PBEsol+U run on corundum-type In2O3 (R-3c), Cu substituting for In, 25% Cu finished: total spin moment m_s of the cell = 2 Bohr magnetons, highest spin magnetic moment among all atomic sites = 0.901 Bohr magnetons
r²SCAN run on In3Ga4AlP8 (Pm), neutral P vacancy (site 2 of 8), 32-atom cell (remark: doubtful: the moment doesn't fit the electron count, so bands are partly filled on this k-mesh) finished: total spin moment m_s of the cell = 0.770 Bohr magnetons, highest spin magnetic moment among all atomic sites = 0.099 Bohr magnetons
r²SCAN run on NaBiHf2O6 (C2/m), neutral Na-on-Hf antisite, 30-atom cell (remark: doubtful) finished: total spin moment m_s of the cell = 0.333 Bohr magnetons, highest spin magnetic moment among all atomic sites = 0.046 Bohr magnetons
GGA-PBEsol run on Sn2GaFe3 (P6/mmm), Sn_Ga^× defect, periodic cell with 36 atoms (remark: doubtful) finished: total spin moment m_s of the cell = 0.087 Bohr magnetons, highest spin magnetic moment among all atomic sites = 1.928 Bohr magnetons
HSE06 run on Sc2SrTe4 (P21/m), Cl_Te defect (next to 3 Sc), 1 of 16 replaced (remark: doubtful) finished: total spin moment m_s of the cell = 0.000 Bohr magnetons, highest spin magnetic moment among all atomic sites = 0.000 Bohr magnetons
GGA-PBEsol run on WCaSr2N4 (Pmn21), Ta_W defect, 1 of 4 replaced (remark: doubtful) finished: total spin moment m_s of the cell = 0.417 Bohr magnetons, highest spin magnetic moment among all atomic sites = 0.118 Bohr magnetons
B1WC run on A-type Gd2O3, Zr_Gd defect, 1 of 12 replaced (remark: doubtful) finished: total spin moment m_s of the cell = 77 Bohr magnetons, highest spin magnetic moment among all atomic sites = 6.839 Bohr magnetons
r2SCANh run on Cr2Si2O7 (C2/m), V_Si^× defect, periodic cell with 33 atoms (remark: not the ground state; doubtful: a reported test of magnetic order or of stability may not show what is said of it) finished: total spin moment m_s of the cell = 14 Bohr magnetons
r²SCAN run on ReSrBa2O6 (R-3), Sr_Ba^× defect, periodic cell with 30 atoms finished: total spin moment m_s of the cell = 3 Bohr magnetons, highest spin magnetic moment among all atomic sites = 0.547 Bohr magnetons
EV93 run on Cd6S5Se (P1), As_S defect (site 2 of 3), 1 of 15 replaced finished: total spin moment m_s of the cell = 0.998 Bohr magnetons, highest spin magnetic moment among all atomic sites = 0.282 Bohr magnetons
r²SCAN run on ordered Ga2Se1.5Te1.5 (Cm), Ga_Te^× defect (site 2 of 3), periodic cell with 30 atoms (remark: doubtful) finished: total spin moment m_s of the cell = 0.332 Bohr magnetons, highest spin magnetic moment among all atomic sites = 0.036 Bohr magnetons
MN15 run on cubic InN, Nb_In defect, 1 of 16 replaced (remark: doubtful) finished: total spin moment m_s of the cell = 0.250 Bohr magnetons, highest spin magnetic moment among all atomic sites = 0.016 Bohr magnetons
rMGGAC run on hexagonal YH3O3 (P63/m), Sr_Y defect, 1 of 4 replaced finished: total spin moment m_s of the cell = 0.919 Bohr magnetons, highest spin magnetic moment among all atomic sites = 0.088 Bohr magnetons
GGA-PBEsol run on Al10Ge2O19 (Cmc21), F_O defect (site 15 of 15), 1 of 38 replaced finished: total spin moment m_s of the cell = 1 Bohr magnetons, highest spin magnetic moment among all atomic sites = 0.178 Bohr magnetons
r2SCAN+rVV10 run on MnCs2Cl6 (Fm-3m), V_Cs^× defect, periodic cell with 36 atoms finished: total spin moment m_s of the cell = 13 Bohr magnetons, highest spin magnetic moment among all atomic sites = 2.967 Bohr magnetons
HSE06 run on HfTi2NbN4 (P4mm), Cr substituting for Ti (site 1 of 2), 1 in 8 (remark: doubtful) finished: total spin moment m_s of the cell = 1.33 Bohr magnetons
MS1 run on K2Sb2SeTe3 (P1), Bi_Te defect (site 2 of 3), 1 of 12 replaced finished: total spin moment m_s of the cell = 1.002 Bohr magnetons, highest spin magnetic moment among all atomic sites = 0.329 Bohr magnetons
GGA-PBEsol run on Sn2CdO2Br2, N_O defect in a sheet, doped with 16.7% nitrogen finished: total spin moment m_s of the cell = 1 Bohr magnetons, highest spin magnetic moment among all atomic sites = 0.241 Bohr magnetons
r2SCAN+rVV10 run on Ca3VN3 (Cmcm), Sn substituting for V, 1 in 4 finished: total spin moment m_s of the cell = 1 Bohr magnetons, highest spin magnetic moment among all atomic sites = 0.119 Bohr magnetons
rVV10 run on 1T-VS2 (P-3m1), Sn_V defect, 1 of 9 replaced (remark: doubtful) finished: total spin moment m_s of the cell = 0.001 Bohr magnetons
AM05+U run on AlAgO2 (P63/mmc), Cr_Ag defect, 1 of 8 replaced finished: total spin moment m_s of the cell = 4.999 Bohr magnetons, highest spin magnetic moment among all atomic sites = 4.152 Bohr magnetons
r²SCAN run on CrSrLiF6 (P312), V_F^× defect, periodic cell with 27 atoms finished: total spin moment m_s of the cell = 10 Bohr magnetons
r2SCAN+rVV10 run on monoclinic VInO4 (C2/m), Nb_In defect (site 1 of 2), doped with 12.5% niobium finished: total spin moment m_s of the cell = 2 Bohr magnetons, highest spin magnetic moment among all atomic sites = 0.680 Bohr magnetons
HSE06 run on tetragonal spinel V2ZnO4, Gd_V defect, 1 of 8 replaced (remark: not the ground state) finished: total spin moment m_s of the cell = 21 Bohr magnetons, highest spin magnetic moment among all atomic sites = 6.909 Bohr magnetons
GGA-PBEsol run on Mg2SiO4 (Cmc21), Mn_Mg defect (6-fold site), 1 of 12 replaced finished: total spin moment m_s of the cell = 5 Bohr magnetons, highest spin magnetic moment among all atomic sites = 4.073 Bohr magnetons
GGA-PBEsol run on NiAs-type SnPt (P63/mmc), Fe_Pt defect, 1 of 16 replaced (remark: doubtful) finished: total spin moment m_s of the cell = 1.575 Bohr magnetons
TASK run on Mg5ZnO6 (P-4m2), N substituting for O (site 1 of 3), 1 in 12 finished: total spin moment m_s of the cell = 0.994 Bohr magnetons, highest spin magnetic moment among all atomic sites = 0.581 Bohr magnetons
GGA-PBEsol run on VMnMgP2O8F2 (P-1), v_F^× defect, periodic cell with 30 atoms finished: total spin moment m_s of the cell = 13 Bohr magnetons, highest spin magnetic moment among all atomic sites = 3.961 Bohr magnetons
GGA-PBEsol run on In3Ga5N8 (Pm), neutral Ga vacancy (site 4 of 5), 32-atom cell (remark: doubtful: the moment doesn't fit the electron count, so bands are partly filled on this k-mesh) finished: total spin moment m_s of the cell = 2.625 Bohr magnetons, highest spin magnetic moment among all atomic sites = 0.502 Bohr magnetons
GGA-PBEsol run on ScAlTiO5 (Cmc21), P substituting for O (site 1 of 5), 1 in 30 finished: total spin moment m_s of the cell = 1 Bohr magnetons, highest spin magnetic moment among all atomic sites = 0.501 Bohr magnetons
GGA-PBEsol run on SnCdO3 (Pnma), Ga_Sn defect, 1 of 8 replaced finished: total spin moment m_s of the cell = 0.925 Bohr magnetons, highest spin magnetic moment among all atomic sites = 0.100 Bohr magnetons
r2SCAN+rVV10 run on orthorhombic SiSe2 (Ibam), Li substituting for Si, 1 in 12 finished: total spin moment m_s of the cell = 3 Bohr magnetons, highest spin magnetic moment among all atomic sites = 0.309 Bohr magnetons